Simulation summary

formula, symmetry, system, functional, result
WTe2, Pmn21, "sheet, 2 layers", PBE+D3(BJ), mean NN distance 2.742 Å; geometric thickness (center to center of the outermost atoms) 11.05 Å; average spacing between adjacent layers 6.870 Å
(11-20)-oriented Co2NiSi6 surface, P-3m1, 3.8 Å film, PBEsol, mean NN distance 2.274 Å; film thickness measured between the outermost atomic centers 2.085 Å; shortest interatomic contact 2.255 Å
TaW, -, "(010)-oriented slab, about 9 Å thick ({110} on the underlying cubic axes), with Al for the outermost Ta", PBE, mean NN distance 2.693 Å; geometric thickness (center to center of the outermost atoms) 7.105 Å; minimum distance d_min from a substitution site to any atom in the rest of the slab 2.807 Å
(010)-oriented AgTlSe surface, Pnma, 4.7 Å film, PBE, mean NN distance 2.728 Å; film thickness measured between the outermost atomic centers 3.739 Å; shortest interatomic contact 2.589 Å